LAK on r2SCAN geometries run on amorphous oxide with a metal composition of In:Ga:Zn = 3:1:2, O atom (of a hydroxyl; neighbours Ga at 1.90 Å (which has 4 O), Zn at 2.20 Å (4 O), In at 2.34 Å (6 O); H at 0.979 Å; 0.98 Å from the defect) at two interstitial H from a split H2 (charge 0; as one H on metal and a hydroxyl; the metals nearest to either H are Zn at 1.6 Å, Zn at 1.9 Å, Ga at 2.3 Å, Zn at 2.5 Å and In at 2.7 Å) (remark: such values missed their lab check; a learned potential made the glass; includes a lasting rearrangement of the glass) finished: oxygen-17 quadrupolar coupling C_Q = -6.06 MHz, electric field gradient asymmetry parameter = 0.30
DFT (r2SCAN) run on amorphous Ga-Zn-O with Ga:Zn = 5:1, O atom (bonded to 2 Ga and 1 Zn; 2.61 Å from the defect) at interstitial H (charge -1; as H on metal; nearest metals Ga at 1.6 Å, Zn at 1.9 Å, Ga at 3.0 Å, Ga at 3.2 Å and Ga at 3.2 Å) (remark: such values missed their lab check; a learned potential made the glass; usually not the lowest form at this charge) finished: oxygen-17 quadrupolar coupling C_Q = 4.75 MHz, electric field gradient asymmetry parameter = 0.23